First-principles data

LaYAu2Ge2 in Imm2; r2SCAN; density of states within about 0.4 eV of the Fermi level 0.404 states/eV per atom
LiSb₃O₄Cl₂(110) surface in Amm2, #38, 5.6 Å film; HSE06 (remark: doubtful: the cell's symmetry or starting geometry may have kept it from a lower structure); mean distance to the nearest neighbour 2.103 Å; distance between the film's outermost nuclei 5.547 Å; shortest distance between two atoms 1.963 Å